Computed values

Q: What does rev-vdW-DF2 with HSE06 band edges give for a Nb substitutional on Ta in ferroelectric lithium tantalate [R3c] (using elemental reference phases for the atomic chemical potentials) (remark: not checked against measurements)?
A: The formation energy ΔEf with the Fermi level at the center of the bandgap is 0.70 eV and the ground-state defect charge for EF − EV = Eg/2 is 0.00 e.